Calculated properties

* ZrZnInAl [Pmmm], neutral indium antisite on the aluminum site (In_Al), 32-atom cell, from the pure elements: HSE06 (remark: doubtful: it includes the strain energy of another functional's geometry) E_form 0.38 eV
* indium(I) selenide [P63/mmc], neutral vacancy on the indium sublattice (V_In), 24-atom cell, In-rich: rMS-RPBEl (remark: doubtful: it includes the strain energy of another functional's geometry) E_form -0.30 eV